Task: estimate the DFT (PBEsol) result for neutral antisite Ge on the I sublattice (GeI) (site 2 of 2) in TlGeI₃ (space group #63) (simulation box of 30 atoms).
Answer: theoretical widest band gap in the vicinity of the Fermi level 0.783 eV and theoretical HOMO-LUMO energy gap ΔE_HL 0.184 eV

Q: What does DFT (r2SCAN) give for NbO₂ (space group #12)?
A: The density of states N(E) averaged over approximately E_F ± 0.4 eV is 0.290 states/eV per atom.

Task: estimate the DFT (r2SCAN) result for a (100) slab of LaSi₂NbO₈ (space group #119) (thickness t = 3.4 Å) (remark: doubtful: it includes the strain energy of another functional's geometry).
Answer: γ_surf 0.9 J/m²

Q: What does DFT (PBEsol) give for neutral antisite Pt on the Sc sublattice (PtSc) in Pt₄ScCa (space group #216) (24-atom cell, μ_i = μ_i(pure element))?
A: The formation energy E_f is 2.6 eV.